HSE06 on r²SCAN geometries run on Mo-substituted ZnO (P63mc, Zn-site dopant fraction 2.78%, dopant concentration 1.2×10²¹ cm⁻³), regular array of uncharged dopant atoms, r2SCAN-optimized cell of the undoped host, site point group 3m, spin-orbit effects omitted (remark: not checked against measurements) finished: Mo contribution to the conduction band minimum = 1.8 %, CB edge exchange splitting (minority spin minus majority spin) = 0.315 eV
HSE06 on r²SCAN geometries run on β-Ga2O3 (C2/m) with Mo on 4.17% of the Ga sites (1.6×10²¹ cm⁻³), periodic array of neutral dopants, site beside 6 O, at the undoped r2SCAN lattice, no spin-orbit coupling (remark: not checked against measurements) finished: Mo contribution to the conduction band minimum = 0.9 %, CB edge exchange splitting (minority spin minus majority spin) = 0.021 eV